- MgRu2Ge (No. 63): r2SCAN average Bader charge of Mg 1.59 e, average Bader charge of Ru -0.84 e, average Bader charge of Ge 0.09 e
- Sr5Al10Si14O48 (No. 1): r2SCAN electron effective mass at 5° from the a axis 0.49 mₑ, electron effective mass m* along a direction tilted 13° from the reciprocal axis b* 0.50 mₑ, conduction-band effective mass normal to the (001) plane 0.85 mₑ